{"compound": "CrFeO6Sr4", "space_group": "C2/m, #12", "system": "+0.8% axial strain in the [001] direction", "method": "r²SCAN", "largest atomic spin magnetic moment [μB]": 3.502, "strain energy per atom [meV atom⁻¹]": 0.226, "uniaxial stress (+ tensile, − compressive) [GPa]": 0.874}
{"compound": "Cs2MnF6", "space_group": "P-3m1", "method": "GGA-PBEsol", "largest atomic spin magnetic moment [μB]": 2.696, "magnetocrystalline anisotropy energy (MAE, easy axis positive) [meV atom⁻¹]": 0.008, "uniaxial magnetocrystalline anisotropy constant Ku (positive for easy axis) [MJ/m³]": 0.074, "element-resolved orbital moment for the most magnetic element [μB]": -0.025}
{"compound": "rokühnite (Cl2FeH4O2)", "system": "+3% uniaxial deformation along [001], cell otherwise fixed", "method": "vdW-DF-cx", "largest atomic spin magnetic moment [μB]": 3.533, "uniaxial stress (+ tensile, − compressive) [GPa]": 1.436}
{"compound": "HgIrF6", "space_group": "R-3", "method": "r2SCAN+rVV10", "largest atomic spin magnetic moment [μB]": 0.598}